Calculated properties

formula	symmetry	functional	electronic DOS in a window of about ±0.4 eV centered on the Fermi energy [states/eV per atom]
Al6Au4Rb	P-6m2	vdW-DF	0.294